Simulation summary

According to HSE, K_Ga in monoclinic Ga2O3 (charge +2, spin 2, on the Ga site with 4 O at a mean 1.84 Å, about C1 symmetry, nucleus: K with 5 O at 2.23 to 3.12 Å, part of the defect, 2.23 Å from the atom with the most spin) (remark: a lower, rearranged state exists; the ground state is unsure; the isotropic part lacks core polarization) has an A_iso(³⁹K) of 12.4 MHz and an anisotropic ³⁹K hyperfine constant b (A∥ = a + 2b) of -1.32 MHz.